{"formula": "GaAs", "sg": "F4̄3m, cubic", "case": "Cd substituting for Ga at an extrinsic stacking fault (ESF) on (111), q = -1, with respect to the same defect in the bulk on the polar fault's low-energy side", "xc": "PBEsol on rescaled r2SCAN geometries (VASP)", "remark": "not checked against measurements; uncertain by about 0.005 eV from the potential step across the fault", "E_site (cubic stacking, 1.2 Å from the fault midplane toward the anion face) [eV]": 0.006, "site energy at 2.0 Å from the fault center toward the cation face (hexagonal stacking) [eV]": -0.013, "relative defect energy ΔE at a hexagonal (h) site 4.5 Å from the fault mid-plane towards the anion-polar face [eV]": -0.017}
{"formula": "clean RuAl(110)", "case": "O atom (bonded to C, and to Ru of the surface; one of 4 alike) of intact adsorbed Cr(CO)6, surface concentration Γ = 1.00 nm⁻²", "xc": "PBEsol ΔSCF on r2SCAN+rVV10 geometries", "remark": "not checked against measurements; at best metastable, as a reacted form is lower", "O 1s CLS vs. C-bonded O in gas-phase Cr(CO)₆ (WF of the adsorbate-free surface added) [eV]": -4.06}